Computed values

Compound, Space group, Theory, Electric field gradient Vzz at C [×10²¹ V/m²], C-site field-gradient asymmetry parameter, Electric field gradient Vzz at N [×10²¹ V/m²], N-site field-gradient asymmetry parameter, Unsigned quadrupole coupling constant (QCC) of N [MHz], N NQR frequency ν_NQR (highest line) [MHz]
Y₆C₂NS₃, "C2/m, No. 12", r²SCAN, 0.29, 0.46, -0.51, 0.23, 0.251, 0.202